Computed values

According to DFT-PBEsol, Ba2CaWS6 in I4/m, No. 87 (+1% (100) biaxial strain) (remark: doubtful: the gap is so narrow that the bands may be inverted) has a direction-averaged hole mass mh (harmonic mean) of 0.336 m_0. According to DFT-PBEsol, K2Sn2Se5 in C2/c (+1% biaxial strain in the (010) plane) has a direction-averaged hole mass mh (harmonic mean) of 0.905 m_0, an elastic strain energy of 0.756 meV atom⁻¹ and an average in-plane stress (tensile positive) of 0.419 GPa. According to mBJ, MgIr2O4 in Fd-3m (+3% biaxial strain in the (001) plane) has a direction-averaged hole mass mh (harmonic mean) of 4.481 m_0. According to PBE+D3, CuAu-ordered Ga2PAs has a direction-averaged hole mass mh (harmonic mean) of 0.126 m_0. At the DFT-PBEsol level, Si3CO8 in C2 (-1.5% biaxial strain in the (001) plane) shows a direction-averaged hole mass mh (harmonic mean) of 2.186 m_0, an elastic strain energy of 1.701 meV atom⁻¹ and an average in-plane stress (tensile positive) of -1.586 GPa. At the DFT-PBE level, ZrSiC2 in P63mc, No. 186 shows a direction-averaged hole mass mh (harmonic mean) of 0.233 m_0. According to DFT (LDA), KCuO in I4/mmm, No. 139 has a direction-averaged hole mass mh (harmonic mean) of 4.150 m_0. At the optB88-vdW level, W2Mo2Se3Te5 in P3m1, No. 156 shows a direction-averaged hole mass mh (harmonic mean) of 0.741 m_0.